Calculated properties

A neutral Sb vacancy (next to 6 Te) in a sheet of Sb2SeTe2 (35-atom cell, from the pure elements) was studied in DFT (LDA) (remark: doubtful), where its formation energy equals 1.88 eV.
Ge4SnSiN8 [R3m] was studied in HSE06@PBE, where its calculated band gap equals 2.73 eV.
Within DFT (LDA), a neutral Si vacancy (site 3 of 8) in monoclinic HfTi2WSi8 [Pm, monoclinic] (24-atom cell) is found to have a mean outward shift of the defect site's first shell of neighbours of -0.041 Å and a largest shift of a host atom of 0.203 Å.
Within DFT (PBE), the (100) facet of orthorhombic YNiSi3 [Cmmm, orthorhombic] (5.8 Å film) (remark: doubtful: it includes the strain energy of another functional's geometry) is found to have a surface energy of 1.53 J/m2.
Within SCAN, V substituting for Sn in HfSnO4 [P-4m2] (1 in 4) is found to have a net spin moment of the cell of 1 μB and a largest spin moment on one atom of 0.967 μB.
The (11-20) surface of LaYO3 [P-3m1] (3.8 Å film) was studied in DFT (LDA), where its surface energy equals 1.20 J/m2.
The (111) surface of Ta3Cu [Pm-3m] (4.6 Å film) was studied in DFT (PBEsol), where its surface energy equals 2.52 J/m2.
Within DFT (PBE), the (11-20) facet of trigonal InGaSb2 [P3m1, trigonal] (8.9 Å film) (remark: doubtful: it includes the strain energy of another functional's geometry) is found to have a surface energy of 0.29 J/m2.
Within MEAM (force field), monoclinic Co6Pd [C2/m, monoclinic] is found to have a lowest optical phonon at the zone centre (negative if imaginary) of 144.8 cm⁻¹.
triclinic Hf2Sn2S5Se2Te [P1, triclinic] was studied in PET-MAD-S 1.6 (machine-learned potential), where its bulk modulus equals 40 GPa.
Within hybrid DFT (HSE06), the (11-20) surface of Al2NP [P3m1] (3.5 Å film) is found to have a calculated smallest direct gap of 3.692 eV.
The (111) surface of Mo [Im-3m] (9.9 Å film) was studied in DFT (PBEsol), where its work function equals 4.10 eV. Experimentally, it has a work function of 4.37 eV (single crystal, (111) face, recommended from several methods).
Within PBE+D3(BJ), the (100) facet of tetragonal KAgTe [P4/nmm, tetragonal] (7.1 Å film) is found to have an electron affinity of 2.47 eV.
monoclinic Cu4BiSb3S8 [Pm, monoclinic] was studied in DFT (PBEsol), where its formation energy equals -0.31 eV/atom.
orthorhombic Mg14SiGeN12 [I222, orthorhombic] was studied in PET-OMAD-S (machine-learned potential), where its formation energy equals -0.80 eV/atom.
The (110) surface of zinc-blende CdS [F-43m] (10.3 Å film) was studied in DFT (PBE), where its ionization potential equals 5.92 eV. When CdS (phase not stated) is measured, the ionisation energy is 6.7 eV (single crystal, (110) face, 1x1 surface).
Within DFT (r2SCAN), Au substituting for Mn in Rb2MnS2 [Ibam] (1 in 6) (remark: not the ground state) is found to have a net spin moment of the cell of 24 μB and a largest spin moment on one atom of 4.152 μB.
A Ge-for-Al substitution in B2 IrAl (12.5% Ge) was studied in TPSS (remark: doubtful), where its density of states within about 0.4 eV of the Fermi level equals 0.427 states/eV per atom.
A two-dimensional crystal of monoclinic ThTe3 [P21/m, monoclinic] (2 layers) was studied in r2SCAN+D3(BJ), where its hole mass (harmonic mean over directions) equals 1.083 m_e.
The (010) facet of orthorhombic ZrTiSi4 [Amm2, orthorhombic] (9.0 Å film) was studied in DFT (PBEsol), where its surface energy equals 2.14 J/m2.
Within DFT (LDA), CoIrPdNi5Si8 [Pm] (remark: doubtful: it includes the strain energy of another functional's geometry) is found to have a formation energy of -0.61 eV/atom.
Within DFT (r2SCAN), a Si-for-C substitution (4-fold site) in rhombohedral Al4C3 (under -1.5% of biaxial strain in the (0001) plane, 1 in 12) is found to have a calculated gap between filled and empty levels of 0.087 eV.
A two-dimensional crystal of tetragonal ZnI2 [P42/nmc, tetragonal] (2 layers) was studied in SevenNet-0+D3(BJ) (machine-learned potential), where its cleavage energy equals 0.22 J/m2.
SnBiSbSe4 [R3m] was studied in r2SCAN+rVV10 (remark: doubtful: the gap is so narrow that the bands may be inverted), where its electron effective mass equals 0.16 m_e.